DFT results

Calculations on the (100) Co<sub>5</sub>Fe<sub>2</sub>Ge surface (space group Pbam) (film 4.9 angstroms in thickness) with PBEsol yield a net magnetic moment of 1.54 μB per atom.
Calculations on BaPtGa2 (space group R-3m) with r²SCAN+SOC yield a formation energy of -0.74 eV per atom.
With HSEsol, we obtain for a two-dimensional crystal of Sn<sub>4</sub>HfS<sub>9</sub>Se (space group Cm) (thickness 1 layer) a computed band gap of 1.34 eV.
With WC, we obtain for a neutral vacancy on the vanadium sublattice (v<sub>V</sub>) in ZnV<sub>2</sub>N (space group P6<sub>3</sub>/mmc) (supercell of 32 atoms) a density of states within about 0.4 eV of the Fermi level of 0.661 states/eV per atom.
With MACE-MPA-0 (machine-learned potential), we obtain for Mn6Fe3CoGe6 (space group P312) a shear modulus (Hill average) of 58.74 GPa, a Young's modulus (Hill average) of 148.2 GPa, a highest zone-centre vibration of the computed cell of 310.2 cm⁻¹, an energy of mixing from Mn3Fe2Ge3 and Mn3Co2Ge3 in the P63/mcm structure of 1.580 meV/atom, a Poisson's ratio (Hill average) of 0.261 and a longitudinal speed of sound in a polycrystal of 4.833 km/s.
With HSE06+D3, we obtain for InAl2Se3 (space group C2/m) a volume of 27.2 Å³ per atom.
Calculations on neutral antisite Ni on the La sublattice (Ni<sub>La</sub>) in AgNi<sub>4</sub>La<sub>2</sub>Si<sub>3</sub> (space group P-4m2) (supercell of 30 atoms) with HISS yield a density of states within about 0.4 eV of the Fermi level of 0.393 states/eV per atom.
With HSE06, we obtain for a neutral vacancy on the N sublattice (V<sub>N</sub>) (next to 3 Sc and 3 Y) in InSc<sub>5</sub>Y<sub>2</sub>N<sub>8</sub> (space group C2/m) (32-atom cell, chemical potentials of the pure elements) (remark: doubtful: it includes the strain energy of another functional's geometry) a formation energy of 3.94 eV.